Simulation summary

* unsupported 6-cation-layer (100) slab cleaved from ferroelectric o-ZrO₂ (Pca21), c-axis polarization, 1 NH₃ added to each side of the slab, in-plane cell area 26 Å²: r2SCAN+rVV10 (remark: not checked against measurements) film-center polar displacement along the bulk polar direction divided by the bulk polar displacement 94 %, modulus of the in-plane polar displacement uIP (cations relative to anions, slab centre) 0.272 angstrom, magnitude of the relative cation–anion displacement along the surface normal in the middle of the slab 0.000 angstrom
* unsupported 5-cation-layer (111) slab cleaved from ferroelectric o-HfO₂ (Pca21), polarized along c, with F⁻ and H⁺ adsorbed on the positive and negative surfaces respectively, each at a coverage of 1 per 45 Å²: r2SCAN+rVV10 (remark: not checked against measurements) film-center polar displacement along the bulk polar direction divided by the bulk polar displacement 102 %, modulus of the in-plane polar displacement uIP (cations relative to anions, slab centre) 0.233 angstrom, polar displacement of cations relative to anions at the film center, toward the positive surface 0.180 angstrom